Within WC, the Sc-Zn-In compound Sc₂ZnIn (space group Fm3̄m) is found to have a mean density of states in a window of roughly ±0.2 eV centred on E_F of 0.815 states/eV per atom and a Fermi velocity averaged over the Fermi surface of 2.634 10⁵ m/s.
Within DFT (LDA), the Ti-Ru-Ni-Al compound TiRuNiAl (space group F4̄3m) is found to have a mean density of states in a window of roughly ±0.2 eV centred on E_F of 0.720 states/eV per atom and a Fermi velocity averaged over the Fermi surface of 3.348 10⁵ m/s.
the Y-Rh-Cu compound Y₂Rh₂Cu (space group Immm) was studied in DFT (LDA), where its mean density of states in a window of roughly ±0.2 eV centred on E_F equals 0.551 states/eV per atom.
the Mn-Rh compound Mn₃Rh (space group Pm3̄m) was studied in HSE12, where its mean density of states in a window of roughly ±0.2 eV centred on E_F equals 0.541 states/eV per atom and its Fermi velocity averaged over the Fermi surface equals 6.062 10⁵ m/s.